Simulation summary

When YAlF6 in Fm-3m (on the lattice of YGaF6) is calculated with DD-r2SCANH, the computed smallest direct gap is 13.56 eV.
We ran DD-r2SCANH on ordered Mg0.25Zn0.75Se0.5Te0.5 in Pm (fixed CdZn3Se2Te2 cell) and found that its computed smallest direct gap is 2.179 eV.
We ran DD-r2SCANH on CsRbAu2O4 in Amm2 and found that its computed smallest direct gap is 5.387 eV.
We ran r2SCANh on Ga4Al2P3As3 in P-4m2 and found that its computed smallest direct gap is 2.234 eV.
We ran hybrid DFT (HSE06) on B5N2P2As in I-4m2 (-3% uniaxial deformation along [001], cell otherwise fixed) and found that its computed smallest direct gap is 0.909 eV, its energy relative to the unstrained cell is 12.80 meV/atom and its uniaxial stress, positive in tension is -14.35 GPa.
When ordered Mg0.75Zn0.25S in Cmmm is calculated with GW (G0W0@PBEsol), the computed smallest direct gap is 2.652 eV.
When AlB2N3 in Cm (-3% uniaxial strain along [100]) is calculated with SCAN+rVV10, the computed smallest direct gap is 3.905 eV.
When the magnesium ruthenium hydride Mg2RuH6 in Fm-3m is calculated with WC, the computed smallest direct gap is 2.994 eV.